1. ordered Mg0.4Cd0.6Se (I-4m2): HSE06 hybrid DFT calculated minimum direct energy gap 2.25 eV
2. Cs2Mg8SbAs5 (P4/mmm): r2SCAN meta-GGA shear modulus G 18 GPa, E 45 GPa
3. Co3SbTe2(021) slab (Cmcm): r2SCAN meta-GGA surface formation energy 0.58 J/m^2
4. Ac2Pd6Si(021) slab (Pmmn): DFT-LDA work function 3.96 eV